First-principles data

CoTi, (110) film, about 8 Å thick, with Zr for the outermost Ti | revPBE | theoretical band gap: 0.0 eV
TiVSi$_{4}$ (C2/m) | revPBE | density of states within about 0.4 eV of the Fermi energy: 0.445 states/eV per atom
NaLiI6O16 (P-4), neutral O vacancy (site 4 of 4), 24-atom cell, from the pure elements | GGA-PBE | ΔE$_{f}$: 1.7 eV
(001)-oriented chromium monosilicide surface (P2$_{1}$3), film 11.4 angstroms in thickness | r2SCAN meta-GGA (remark: doubtful) | E$_{vac}$ − E$_{F}$: 4.4 eV [lab value: CrSi (P213): work function 3.47 eV (298 K)]